[r2SCAN] Sc₃ZnAl₃ (space group #44) (remark: metallic, and in good metals electrons carry most of the heat): bulk-to-shear modulus ratio = 1.35, longitudinal elastic wave velocity (vl) = 6.86 km/s, shear-wave speed cs = 4.19 km/s, average sound velocity = 4.63 km/s, Debye temperature θD = 516 K, amorphous limit of the lattice thermal conductivity = 1.2 W m-1 K-1
[r2SCAN+U] MgInVO4 (space group P4122): bulk-to-shear modulus ratio = 2.80, longitudinal elastic wave velocity (vl) = 6.95 km/s, shear-wave speed cs = 3.42 km/s, average sound velocity = 3.84 km/s, Debye temperature θD = 506 K, amorphous limit of the lattice thermal conductivity = 1.5 W m-1 K-1
[r2SCAN+rVV10] Y₆SiTe₃Se₂ (space group #12) (remark: metallic, and in good metals electrons carry most of the heat): bulk-to-shear modulus ratio = 1.67, longitudinal elastic wave velocity (vl) = 4.74 km/s, shear-wave speed cs = 2.73 km/s, average sound velocity = 3.04 km/s, Debye temperature θD = 303 K, amorphous limit of the lattice thermal conductivity = 0.64 W m-1 K-1
[r2SCAN+rVV10] Ti2AsSe6 (space group C2/m) (remark: metallic, and in good metals electrons carry most of the heat): bulk-to-shear modulus ratio = 2.15, longitudinal elastic wave velocity (vl) = 3.31 km/s, shear-wave speed cs = 1.77 km/s, average sound velocity = 1.98 km/s, Debye temperature θD = 207 K, amorphous limit of the lattice thermal conductivity = 0.47 W m-1 K-1
[r2SCAN+rVV10] Rb6InP3S14 (space group C2/c): bulk-to-shear modulus ratio = 1.90, longitudinal elastic wave velocity (vl) = 3.30 km/s, shear-wave speed cs = 1.84 km/s, average sound velocity = 2.04 km/s, Debye temperature θD = 201 K, amorphous limit of the lattice thermal conductivity = 0.42 W m-1 K-1
[r2SCAN] Na₂Y₃(TeO₃)₄Cl₃ (space group #15): bulk-to-shear modulus ratio = 1.95, longitudinal elastic wave velocity (vl) = 4.27 km/s, shear-wave speed cs = 2.35 km/s, average sound velocity = 2.62 km/s, Debye temperature θD = 307 K, amorphous limit of the lattice thermal conductivity = 0.77 W m-1 K-1
[r2SCAN] Sr₄Nb₂O₉ (space group #176): bulk-to-shear modulus ratio = 2.17, longitudinal elastic wave velocity (vl) = 5.62 km/s, shear-wave speed cs = 3.00 km/s, average sound velocity = 3.35 km/s, Debye temperature θD = 399 K, amorphous limit of the lattice thermal conductivity = 1.0 W m-1 K-1
[r2SCAN] Mg₅ZnO₆ (space group #12): bulk-to-shear modulus ratio = 1.40, longitudinal elastic wave velocity (vl) = 8.93 km/s, shear-wave speed cs = 5.40 km/s, average sound velocity = 5.97 km/s, Debye temperature θD = 843 K, amorphous limit of the lattice thermal conductivity = 2.5 W m-1 K-1